Simulation summary

CuNi₂ScTe₈ (space group P3̄m1); r2SCAN+rVV10; E_f -0.39 eV/atom
CaBi₂Te₄ (space group R3̄m), spin polarization neglected; r2SCAN+rVV10; E_f -0.72 eV/atom